Simulation summary

(010) aluminum sulfide surface (space group Cc) / r2SCAN / ionization energy: 6.38 eV
(010) AlAsSZn surface (space group Pmn2_1) / r²SCAN+rVV10 / ionization energy: 5.28 eV
(010) cadmium tin nitride surface (space group Pmc2_1) / r2SCAN / ionization energy: 5.01 eV
(10-1) O6PbTi2 surface (space group C2/m) / r²SCAN+rVV10 / ionization energy: 7.33 eV